Calculated properties

perturbation theory for the dielectric response (r²SCAN) gives tetragonal Rb₂ZnPdF₆ in I4/m, No. 87 an electronic permittivity behind the polarons of 2.83.
perturbation theory for the dielectric response (r²SCAN) gives monoclinic NbBr₂Cl₂ in Cm, No. 8 an electronic permittivity behind the polarons of 4.49.